Simulation summary

1. Zr at the Σ3 (112)[1-10] symmetric tilt grain boundary in bcc Mo, one solute atom per 0.73 nm²: r²SCAN (remark: not checked against measurements) surface binding energy of the solute relative to a substitutional site in bulk Mo, negative for binding, at the most stable site on either fracture surface -1.02 eV